{"formula": "initially bare Pd(100), after adsorbing 9.9 Cl per nm²", "case": "reaction 1/2 Cl2(g) → Cl(surface), 1.21 nm² cell", "xc": "rev-vdW-DF2//r²SCAN+rVV10", "remark": "r2SCAN+rVV10 missed its lab check; its electronic state is in doubt; r2SCAN+rVV10's magnetism here may be an artefact", "mean reaction energy (from zero up to this coverage) [eV]": -1.39, "mean reaction energy (from 6.6 per nm² up to this coverage) [eV]": -0.68}